First-principles data

formula & case & functional & remark & ΔEB(In 1s, initial state) with respect to the pristine-film In average [eV] & initial-state In 1s core-level binding energy shift relative to the same atom in the defect-free structure [eV] \\
\hline
amorphous In-Ga oxide (In:Ga = 3:1) & In atom (bonded to 6 O; 3.23 Å from the defect) at an O vacancy holding two H (charge 0; as two H on metals; the missing O was bonded to 4 In; nearest metals In at 2.2 Å, In at 2.2 Å, In at 2.2 Å, In at 2.4 Å and In at 3.7 Å) & r2SCAN & not checked against measurements; a learned potential made the glass; with the core hole its sign may differ & 0.28 & 0.06 \\
amorphous In-Ga oxide (In:Ga = 2:1) & In atom (bonded to 6 O; 3.93 Å from the defect) at an O vacancy (charge +2; the missing O was bonded to 2 In and 1 Ga; nearest metals Ga at 2.0 Å, In at 2.2 Å, In at 2.6 Å, In at 3.0 Å and Ga at 3.4 Å) & r2SCAN & not checked against measurements; a learned potential made the glass; without the cell's charged background, about 0.2 eV higher per unit of positive charge; with the core hole its sign may differ & 0.35 & -0.03 \\